Computed values

When the gas-phase dissociation GeMe3(OMe) → GeMe3 + OCH3 is calculated with B2GP-PLYP-D3(BJ)//ωB97X-D3(BJ) (remark: not checked against measurements), the bond strength (BDE, 0 K) is 4.05 eV.
When the gas-phase dissociation Zr(OMe)4(NH3) → Zr(OMe)4 + NH3 is calculated with ωB97M-V//ωB97X-D3(BJ) (remark: not checked against measurements), the bond strength (BDE, 0 K) is 0.54 eV.
When the gas-phase dissociation Co(acac) → Co + acac (acac: acetylacetonato) is calculated with r²SCAN-D4//ωB97X-D3(BJ) (remark: not checked against measurements), the bond strength (BDE, 0 K) is 3.86 eV.
We ran ωB97M-V//ωB97X-D3(BJ) on the gas-phase dissociation In(OH) → In + OH (remark: not checked against measurements) and found that its bond strength (BDE, 0 K) is 3.99 eV.
We ran ωB97M-V//ωB97X-D3(BJ) on the gas-phase dissociation Zr(NH2)2(NMe2)2 → Zr(NH2)(NMe2)2 + NH2 (remark: not checked against measurements) and found that its bond strength (BDE, 0 K) is 4.28 eV.
When the reaction GaH2(AsH3)(g) → GaH(AsH3)(g) + H(g) is calculated with B2GP-PLYP-D3(BJ)//ωB97X-D3(BJ) (remark: not checked against measurements), the bond strength (BDE, 0 K) is 1.80 eV.
We ran r²SCAN-D4//ωB97X-D3(BJ) on the gas-phase dissociation MoOCl(OtBu) → MoO(OtBu) + Cl (remark: not checked against measurements) and found that its bond strength (BDE, 0 K) is 4.39 eV.
When the gas-phase dissociation MoOCl(OiPr) → MoOCl + OiPr is calculated with PBE0-D3(BJ)//ωB97X-D3(BJ) (remark: not checked against measurements), the bond strength (BDE, 0 K) is 4.09 eV.
We ran CCSD(T)//ωB97X-D3(BJ) on cleavage of the YCl2–SH bond in gas-phase YCl2(SH) (remark: not checked against measurements) and found that its bond strength (BDE, 0 K) is 4.03 eV.
When the reaction ZrCl2(OH)2(g) → ZrCl(OH)2(g) + Cl(g) is calculated with CCSD(T)//ωB97X-D3(BJ) (remark: not checked against measurements), the bond strength (BDE, 0 K) is 5.04 eV.
When the gas-phase dissociation AlH3(NHMe2) → AlH3 + HNMe2 is calculated with PBE0-D3(BJ)//ωB97X-D3(BJ) (remark: not checked against measurements), the bond strength (BDE, 0 K) is 1.37 eV.
We ran ωB97M-V//ωB97X-D3(BJ) on the gas-phase dissociation La(iPrCp)3 → La(iPrCp)2 + iPrCp (remark: not checked against measurements) and found that its bond strength (BDE, 0 K) is 4.49 eV.